First-principles data

Crystal, Space group, Functional, Result
triclinic Ag8CuF6, "P-1, #2", r2SCAN meta-GGA, plasma frequency 3.35 eV; root-mean-square Fermi velocity 6.57 ×10⁵ m/s; product of electrical resistivity ρ and carrier mean free path λ 31.7 ×10⁻¹⁶ Ω m²; minimum plasma frequency 1.79 eV; largest principal value of ω_p 4.02 eV; resistivity × MFP along the best axis 23.7 ×10⁻¹⁶ Ω m²
Ba2Pt6BAs, R-3m, r2SCAN meta-GGA, plasma frequency 1.98 eV; root-mean-square Fermi velocity 2.54 ×10⁵ m/s; product of electrical resistivity ρ and carrier mean free path λ 37.0 ×10⁻¹⁶ Ω m²; minimum plasma frequency 1.44 eV; largest principal value of ω_p 2.21 eV; resistivity × MFP along the best axis 31.4 ×10⁻¹⁶ Ω m²
trigonal AuNi8Zr3, "P3m1, #156", r2SCAN meta-GGA, plasma frequency 2.12 eV; root-mean-square Fermi velocity 1.76 ×10⁵ m/s; product of electrical resistivity ρ and carrier mean free path λ 21.2 ×10⁻¹⁶ Ω m²; minimum plasma frequency 2.02 eV; largest principal value of ω_p 2.32 eV; resistivity × MFP along the best axis 16.2 ×10⁻¹⁶ Ω m²
cubic Cr4MoSc, "F-43m, #216", r2SCAN meta-GGA, plasma frequency 4.45 eV; root-mean-square Fermi velocity 4.25 ×10⁵ m/s; product of electrical resistivity ρ and carrier mean free path λ 11.0 ×10⁻¹⁶ Ω m²